Computed values

HSE06 on r2SCAN+rVV10 geometries run on vanadium-doped 2H-MoTe2 (P63/mmc) at a doping concentration of 1.6×10²¹ cm⁻³ (12.5% of Mo sites), layered crystal in bulk form, neutral dopant superlattice, r2SCAN+rVV10 cell parameters of the undoped host, SOC excluded (remark: not checked against measurements; the valence band edge is ill-defined) finished: computed mean energy of the minority-spin in-gap impurity band above the valence band maximum = 0.37 eV, computed bottom of the in-gap minority-spin impurity band, measured from the valence band maximum = 0.31 eV, computed upper limit of the minority-spin band of impurity gap states above the valence-band maximum (VBM) = 0.58 eV, minority-spin (↓) in-gap IB filling = 0.0 %, proportion of the impurity-induced minority-spin gap states residing on vanadium = 9 %, weight of the minority-spin in-gap impurity band on the neighbors of V = 19 %
TASK on r2SCAN geometries run on InAlP2 (P-4m2) with Sn on 3.12% of the In sites (3.4×10²⁰ cm⁻³), ordered alloy, periodic array of neutral dopants, at the undoped r2SCAN lattice, no spin-orbit coupling (remark: not checked against measurements; its carriers are neither clearly free nor bound) finished: computed mean energy of the minority-spin in-gap impurity band above the valence band maximum = 2.40 eV, computed bottom of the in-gap minority-spin impurity band, measured from the valence band maximum = 2.11 eV, computed upper limit of the minority-spin band of impurity gap states above the valence-band maximum (VBM) = 2.54 eV, minority-spin (↓) in-gap IB filling = 29 %, proportion of the impurity-induced minority-spin gap states residing on tin = 24 %, weight of the minority-spin in-gap impurity band on the neighbors of Sn = 36 %
LAK on r2SCAN geometries run on ZnO (space group P63mc) doped with 1.2×10²¹ cm⁻³ Re (2.78% of the Zn sublattice), periodic array of neutral dopants, undoped r2SCAN lattice, site symmetry 1, no SOC (remark: not checked against measurements; another form is close in energy, and other methods may prefer it) finished: computed mean energy of the minority-spin in-gap impurity band above the valence band maximum = 1.43 eV, computed bottom of the in-gap minority-spin impurity band, measured from the valence band maximum = 1.02 eV, computed upper limit of the minority-spin band of impurity gap states above the valence-band maximum (VBM) = 1.54 eV, minority-spin (↓) in-gap IB filling = 100 %, proportion of the impurity-induced minority-spin gap states residing on rhenium = 26 %, weight of the minority-spin in-gap impurity band on the neighbors of Re = 16 %
LAK on r2SCAN geometries run on 3C-SiC:O (F-43m, 1.56% of Si sites, [O] = 7.6×10²⁰ cm⁻³), non-SOC calculation, ordered array of charge-neutral dopants, local symmetry C2v, undoped lattice constants from r2SCAN (remark: not checked against measurements) finished: computed mean energy of the minority-spin in-gap impurity band above the valence band maximum = 2.02 eV, computed bottom of the in-gap minority-spin impurity band, measured from the valence band maximum = 1.75 eV, computed upper limit of the minority-spin band of impurity gap states above the valence-band maximum (VBM) = 2.13 eV, minority-spin (↓) in-gap IB filling = 0.0 %, proportion of the impurity-induced minority-spin gap states residing on oxygen = 9 %, weight of the minority-spin in-gap impurity band on the neighbors of O = 45 %
LAK on r2SCAN geometries run on cubic BN (F-43m) doped with C on 3.12% of the B sites (2.7×10²¹ cm⁻³), regular array of uncharged dopant atoms, r2SCAN-optimized cell of the undoped host, site point group 3m, spin-orbit effects omitted (remark: not checked against measurements; the valence band edge is ill-defined) finished: computed mean energy of the minority-spin in-gap impurity band above the valence band maximum = 0.14 eV, computed bottom of the in-gap minority-spin impurity band, measured from the valence band maximum = -0.23 eV, computed upper limit of the minority-spin band of impurity gap states above the valence-band maximum (VBM) = 0.52 eV, minority-spin (↓) in-gap IB filling = 100 %, proportion of the impurity-induced minority-spin gap states residing on carbon = 5 %, weight of the minority-spin in-gap impurity band on the neighbors of C = 42 %
TASK on r2SCAN geometries run on InGaZnO4 (space group R3m) doped with 3.1×10²¹ cm⁻³ Pb on 25% of the Ga sites, crystal with separate Ga and Zn layers, neutral dopants in a periodic supercell, undoped r2SCAN lattice parameters, without SOC (remark: not checked against measurements; its carriers are neither clearly free nor bound) finished: computed mean energy of the minority-spin in-gap impurity band above the valence band maximum = 2.53 eV, computed bottom of the in-gap minority-spin impurity band, measured from the valence band maximum = 1.50 eV, computed upper limit of the minority-spin band of impurity gap states above the valence-band maximum (VBM) = 2.85 eV, minority-spin (↓) in-gap IB filling = 13 %, proportion of the impurity-induced minority-spin gap states residing on lead = 36 %, weight of the minority-spin in-gap impurity band on the neighbors of Pb = 49 %
HSE06 on r2SCAN geometries run on MgZnO2:Mo (space group Pmc2₁) with Mo substituting 12.5% of Zn, [Mo_Zn] = 2.6×10²¹ cm⁻³, ordered alloy host, neutral dopants in a periodic supercell, lattice fixed at undoped r2SCAN values, Cs site, without spin-orbit coupling (remark: not checked against measurements; the host is distorted throughout the cell; another form is close in energy, and other methods may prefer it; the valence band edge is ill-defined) finished: computed mean energy of the minority-spin in-gap impurity band above the valence band maximum = 2.28 eV, computed bottom of the in-gap minority-spin impurity band, measured from the valence band maximum = 1.77 eV, computed upper limit of the minority-spin band of impurity gap states above the valence-band maximum (VBM) = 2.43 eV, minority-spin (↓) in-gap IB filling = 100 %, proportion of the impurity-induced minority-spin gap states residing on molybdenum = 3 %, weight of the minority-spin in-gap impurity band on the neighbors of Mo = 2 %